DFT results

We ran rev-vdW-DF2//r²SCAN+rVV10 on the etch step (*Si)Si(OH)3 + HF(g) → *SiH + SiF(OH)3(g) (HF breaking the last Si-Si back bond; once the site has reacted with 2 H2O) on Si(111), with one H on each top Si atom (1.15 nm² cell) (remark: r2SCAN+rVV10 missed its lab check on barriers) and found that its activation energy from the adsorbed state is 1.58 eV, its energy of the TS referenced to the separated reactants is 1.07 eV and its transition-state energy relative to the adsorbed products is 3.11 eV.

We ran HSE on the F_O–C_O center in monoclinic HfO₂ [P2₁/c] (charge 0, spin 1/2, on the O site with 4 Hf at a mean 2.20 Å and the O site with 3 Hf at a mean 2.08 Å, about C1 symmetry, nucleus: O with 4 Hf at 2.13 to 2.27 Å, 2.75 Å from the atom with the most spin) (remark: this charge is never the stable one) and found that its isotropic part of the ¹⁷O hyperfine tensor is -12.9 MHz, its uniaxial hyperfine constant b of the oxygen-17 nucleus (A∥ = a + 2b) is -5.63 MHz, its spin density integrated over the atom's Voronoi cell is 0.036 electrons, its l = 0 projected spin population in the atom's PAW sphere is 0.002 electrons and its Np↑ − Np↓ in the atom's PAW sphere is 0.026 electrons.

We ran ωB97M-V//ωB97X-D3(BJ) on gaseous SnH(OH)3 (name: hydridotrihydroxotin) and found that its tin 5p content of the orbital containing the added electron in the relaxed negative ion is 33 %, its tin 5s content of the orbital containing the added electron in the relaxed negative ion is 22 %, its oxygen 2p content of the orbital containing the added electron in the relaxed negative ion is 20 %, its hydrogen 1s content of the orbital containing the added electron in the relaxed negative ion is 18 %, its residual weight of the relaxed anion's extra-electron orbital after projecting out the occupied free-atom shells is 6 % and its excess-electron orbital RMS radius (optimised anion) is 2.1 Å.

When the OH⁻ + RuCl fragmentation channel in DEA to gaseous RuCl(OH) is calculated with r²SCAN-D4//ωB97X-D3(BJ) (remark: not checked against measurements), the thermochemical onset at 0 K is 2.35 eV.